HfO4Sn in P-421m by r2SCAN meta-GGA → elastic constant C44 104.5 GPa, Hill-averaged Poisson ratio 0.297
AlGa2N3 in P3m1 by r2SCAN meta-GGA → elastic constant C33 427.3 GPa, elastic constant C44 100.3 GPa, Hill-averaged Poisson ratio 0.255, empirical Vickers hardness estimate 17.88 GPa, longitudinal sound speed in the polycrystalline material 8.320 km s⁻¹, polycrystalline transverse sound velocity 4.773 km s⁻¹
O4ScTa in P-4m2 by GGA-PBE → theoretical minimum vertical band gap 2.948 eV
CuAu-ordered AlGaAs2 in P-4m2, +1% uniaxial strain along [100] by DFT-LDA → unit-cell edge length c 5.581 Å, crystallographic density D_x 4.606 g/cm^3, nearest-neighbor distance averaged over all atoms 2.431 Å, minimum first-shell distance around As 2.431 Å, maximum first-shell bond length around arsenic 2.439 Å, avg. transverse strain ε_T -0.248 %